Simulation summary

According to rev-vdW-DF2, trigonal SnMoTe₄ (P3m1, #156) (at p = 4 GPa) has an atomic volume of 26 Å^3/atom.

According to PBEsol, orthorhombic TaAl (Cmmm, #65) has an atomic volume of 16 Å^3/atom.

According to revPBE, rhombohedral K₂BiPb₃ (R-3m, #166) has an atomic volume of 39 Å^3/atom.

According to MACE-MPA-0 (machine-learned potential), tetragonal ordered Ge₀.₅Si₀.₅O₂ (I4₁md, #109) has an atomic volume of 9 Å^3/atom.